{"compound": "wurtzite-stannite copper zinc silicon selenide", "system": "(010) plane strained biaxially by +2%", "experiment": "unstrained Cu2ZnSiSe4 (wurtz-stannite, Pmn21): band gap = 2.2 eV (indirect, E parallel to c, extrapolated to 0 K)", "method": "r2SCANh", "calculated band gap [eV]": 1.46}
{"compound": "orthorhombic In2LaPt", "space_group": "Cmcm", "method": "PET-MAD-S 1.6 (machine-learned potential)", "formation energy [eV/atom]": -0.90}
{"compound": "tetragonal MgZnO2", "space_group": "I-42d", "system": "(001) plane strained biaxially by +0.75%", "method": "HSE06", "mean electron effective mass [m_e]": 0.32}
{"compound": "trigonal SrNb2Se6", "space_group": "P-31m", "method": "MN12-L", "onset of strong absorption (10 per μm) [eV]": 1.164, "reflectance at 589 nm [%]": 37.10, "refractive index at 589 nm": 3.222, "extinction coefficient at 589 nm": 1.632, "refractive index at 193 nm": 1.612, "extinction coefficient at 193 nm": 1.578}
{"compound": "rhombohedral Ir4Bi4TeS3", "space_group": "R3", "method": "HSE06", "calculated band gap [eV]": 1.04}
{"compound": "monoclinic AlGaNb2O8", "space_group": "Cm", "system": "+0.5% strain applied along the [001] axis", "method": "GW (G0W0 from r2SCAN)", "calculated smallest direct gap [eV]": 5.830}
{"compound": "K5PtAuO2", "space_group": "P4/mmm", "method": "AM05", "remark": "doubtful: the gap is so narrow that the bands may be crossed or inverted", "calculated band gap [eV]": 0.02}
{"compound": "Hg4Se3S", "space_group": "Pm", "method": "r2SCAN+D3(BJ)", "onset of strong absorption (10 per μm) [eV]": 2.555, "refractive index at 589 nm": 3.425, "extinction coefficient at 589 nm": 0.174, "refractive index at 193 nm": 1.154, "extinction coefficient at 193 nm": 1.960}
{"compound": "monoclinic C4H6As10", "space_group": "P21/c", "system": "at p = 0.5 GPa", "method": "rVV10", "calculated smallest direct gap [eV]": 0.196}
{"compound": "trigonal GeSi2", "space_group": "P-3m1", "system": "(0001) plane strained biaxially by +2.4%", "method": "HSE06", "calculated smallest direct gap [eV]": 0.755, "energy relative to the unstrained cell [meV/atom]": 15.84, "mean in-plane stress, positive in tension [GPa]": 4.997}
{"compound": "orthorhombic Au2In3Sb2", "space_group": "Fmm2", "method": "r2SCAN", "remark": "doubtful: it relaxed to a cell whose proportions differ from the given one's by over 8%", "volume [Å³/atom]": 24.1}
{"compound": "Al6Te2Se3S", "space_group": "P3m1", "method": "r2SCAN+D3(BJ)", "calculated band gap [eV]": 1.28}